[PBE0-D3(BJ)/SMD//B3LYP-D4] aqueous cleavage of the Si-O bond of Si(CH3)3-OSi(OH)3 (a cluster model of a silylated oxide or low-k film) by water (helped by NH4⁺), 1 M etchant, +3 explicit H2O, direct reaction, no adduct formed (remark: this method missed its lab check): ΔG‡ at 25 °C (maximum rise in G from the reactants or any prior minimum) = 129.7 kJ mol⁻¹, log10 k (Eyring, per bond, k in s⁻¹, 25 °C, 1 M etchant) = -9.9
[LC-ωPBE-D3(BJ)/SMD//B3LYP-D4] the aqueous cleavage of the Si-N bond of SiF3-N(SiH3)2 (a cluster model of silicon nitride) by water (helped by F⁻), 3 further explicit waters, etchant at 1 mol/L, associative path (remark: this method missed its lab check; ωB97M-V's Si-N barriers are far below those from measured etch rates): free energy of activation ΔG_act (25 °C, max. rise from reactants or any prior minimum, even off-path) = 70.4 kJ mol⁻¹, log10 k (Eyring, per bond, k in s⁻¹, 25 °C, 1 M etchant) = 0.5
[r2SCAN-D4/SMD//B3LYP-D4] aqueous cleavage of the Ga-O bond of Ga(OH)2(H2O)-OZn(OH)(H2O)2 (a cluster model of an oxide of In, Ga, Zn or Sn, such as IGZO or ITO) by OH⁻, extra explicit H2O: 3, etchant: 1 mol/L, reaction type: hydrolysis (remark: this method missed its lab check; the metal has fewer neighbors than in many solids, so may react far more easily than its film; the metal may hold too few waters; ωB97M-V's barriers on metals are below measured ones; forms with a further bridge, which can be much lower, were left out): ΔG‡ at 25 °C (maximum rise in G from the reactants or any prior minimum) = 36.2 kJ mol⁻¹, log10 k (Eyring, per bond, k in s⁻¹, 25 °C, 1 M etchant) = 6.5
[PBE0-D3(BJ)/SMD//B3LYP-D4] the aqueous cleavage of the Si-Si bond of SiF-Si across the dimer of a nine-atom cage cut from Si(100) and capped with H (a cluster model of silicon) by water, 3 further explicit waters, in pure water, direct path with no adduct (remark: this method missed its lab check; a lower path may exist): ΔG‡ at 25 °C (maximum rise in G from the reactants or any prior minimum) = 86.4 kJ mol⁻¹, log10(k_Eyring/s⁻¹) per bond at 25 °C in pure water = -2.3
[ωB97M-V/C-PCM//B3LYP-D4] Sn-O bond-breaking step in wet etching of a tin-oxo resist by aqueous NH3 (cluster model Sn(CH3)(OH)2-OSn(OH)2CH3), 3 additional explicit water molecules, 1 M etchant, pathway in which the metal first binds the incoming group (remark: this method missed its lab check; the metal has fewer neighbors than in many solids, so may react far more easily than its film; the metal may hold too few waters; ωB97M-V's barriers on metals are below measured ones; forms with a further bridge, which can be much lower, were left out): ΔG‡ at 25 °C (maximum rise in G from the reactants or any prior minimum) = 30.6 kJ mol⁻¹, log10 k (Eyring, per bond, k in s⁻¹, 25 °C, 1 M etchant) = 7.4
[r2SCAN-D4/SMD//B3LYP-D4] rupture of the Si–N bond of Si(OH)3-NH2 (a molecular model of silicon nitride) by the OH⁻ anion together with the N(CH3)4⁺ cation in water, 3 extra explicit H2O, [preassociated etchant] = 1 M, associative mechanism (remark: this method missed its lab check; ωB97M-V's Si-N barriers are far below those from measured etch rates): ΔG‡ at 25 °C (maximum rise in G from the reactants or any prior minimum) = 52.2 kJ mol⁻¹, base-10 logarithm of the per-bond Eyring rate in s⁻¹ at 25 °C and a pre-associated etchant concentration of 1 mol L⁻¹ = 3.7
[LC-ωPBE-D3(BJ)/SMD//B3LYP-D4] the aqueous cleavage of the Si-O bond of Si(NH2)2(OH)-OSiH3 (a cluster model of silicon oxynitride) by HF with H3O⁺, 3 further explicit waters, etchant at 1 mol/L, its parts already together, an alternative to the lowest path found, associative path (remark: this method missed its lab check; rough, as a constrained structure stands in for a saddle): ΔG‡ at 25 °C (maximum rise in G from the reactants or any prior minimum) = 43.2 kJ mol⁻¹
[ωB97M-V/C-PCM//B3LYP-D4] aqueous cleavage of the Si-N bond of Si(OPO(OH)2)(OH)2-NHSiH3 (a cluster model of nitride in phosphoric acid) by F⁻, microsolvated by 3 extra waters, 1 mol/L etchant, associative route (remark: this method missed its lab check; ωB97M-V's Si-N barriers are far below those from measured etch rates): ΔG‡ at 25 °C (maximum rise in G from the reactants or any prior minimum) = 51.2 kJ mol⁻¹, log10 k (Eyring, per bond, k in s⁻¹, 25 °C, 1 M etchant) = 3.8